DFT results

We ran transition-state theory on PBEsol with r2SCAN+rVV10's prefactor on an isolated Ag atom on a single MoS2 layer (remark: the same calculation in r2SCAN+rVV10 missed its lab check on barriers; only a scale, as the barrier is under 3 kT) and found that its rate per path of hopping in the easiest direction (25 °C) is 4.8e+10 s⁻¹, its rate per path of hopping in the easiest direction (100 °C) is 8.6e+10 s⁻¹, its rate per path of hopping in the easiest direction (250 °C) is 1.7e+11 s⁻¹ and its rate per path of hopping in the easiest direction (400 °C) is 2.4e+11 s⁻¹.
When the reaction Mg* + 2 Cl* + 2 HBr(g) → Mg vacancy + MgBr2(g) + 2 HCl(g) at a top Mg atom (originally bonded to 5 Cl) on MgCl2(10-14) (1.56 nm² cell) is calculated with ωB97M-V//r2SCAN+rVV10 (remark: r2SCAN+rVV10 missed its lab check on which materials etch), the overall reaction energy per atom removed is 3.21 eV.
We ran transition-state theory on ωB97M-V//r2SCAN+rVV10 on H2 adsorbed on amorphous Al2O3 with 7.2 OH per nm², carrying the product of O-H* + Ru(PhEt)(Et-chd) → O-Ru(PhEt)(Et-chd·H)* (1.11 nm² cell) (remark: not checked against measurements; one patch of a glass that a learned potential made; the slab has a lower form) and found that its Arrhenius activation energy of molecular desorption (250 °C) is 0.04 eV, its log10 of the rate constant of molecular desorption in s⁻¹ (150 °C) is 12.3, its log10 of the rate constant of molecular desorption in s⁻¹ (250 °C) is 12.4, its log10 of the rate constant of molecular desorption in s⁻¹ (350 °C) is 12.5 and its log10 of the rate constant of molecular desorption in s⁻¹ (450 °C) is 12.5.
We ran rev-vdW-DF2 on the band of the wag of BH2 bonded to Si (one mode per cell) at the reacting site after the step BH3(g) → BH2* + H* (at two bonded surface atoms (bare Si and bare Si)) on otherwise H-covered Si(110) (1.3 nm² cell) (remark: not checked against measurements; the product may have lower forms) and found that its infrared intensity (per cell, field normal to the surface) is 1.6 km/mol.
We ran harmonic transition-state theory on rev-vdW-DF2 on the reaction SiH3Cl* → SiH3* + Cl* on Si-terminated C54-TiSi2(111) (remark: this method missed its lab check on barriers) and found that its log10 of the backward rate constant in s⁻¹ (300 °C, per site at unit coverages) is 7.1 and its log10 of the reaction probability per collision from the gas (300 °C) is -3.4.
When a boron substitutional on carbon (B_C) in 4H-SiC (4H polytype, quasi-cubic (k) C site, charge -1, no free-carrier scattering, averaged over directions) is calculated with r2SCAN + T-matrix and Boltzmann transport (remark: this method missed its lab check on dopants that give free carriers; the defect's scattering is probably a little low; the change in the bonds probably reaches beyond the atoms calculated), the threshold defect concentration (lowering the lattice thermal conductivity at 300 K by 10%) is 1.5e+20 cm⁻³.
When an isolated slab with 6 metal-atom layers built from bulk ferroelectric Pca21 Hf0.5Zr0.5O2 in the (100) orientation (polar axis c, Hf and Zr in alternate planes, 1×2 cell, bare, doped with 1 Ge for Hf per 51 Å² cell, dopants in the middle layers) is calculated with one-shot HSE06 on r2SCAN+rVV10 orbitals and geometries (remark: not checked against measurements; includes the doped film's leaving its phase; the k-mesh can miss a band edge), the ionisation energy (face with the higher vacuum level before doping) is 8.40 eV, the ionisation energy (face with the lower vacuum level before doping) is 8.33 eV, the electron affinity (face with the higher vacuum level before doping) is 3.06 eV, the electron affinity (face with the lower vacuum level before doping) is 2.99 eV and the calculated band gap (counting any surface states) is 5.34 eV.
When the band of the rock of NH2 bonded to Si (mixed with the Si-N stretch of NH2 bonded to Si; motion of the slab's own bonds; 8 modes per cell) at the reacting site before the step N-H* + HfCl4 → N-HfCl3* + HCl on α-cristobalite SiO2(101) at a coverage of 4.9 NH2 nm⁻² (1.6 nm² cell) is calculated with HSE06-D3(BJ) (remark: such values missed their lab check in r2SCAN+rVV10; one of several forms of this termination), the harmonic wavenumber (intensity-weighted mean) is 916 cm-1.